According to PET-OMAD-S (machine-learned potential), MgZnPbSnTe₄ (#10) (remark: doubtful: the cell and its end members may not have kept one structure) has a mixing energy relative to Mg₂PbSnTe₄ and Zn₂PbSnTe₄ in the P2/m structure of 4.923 meV atom⁻¹.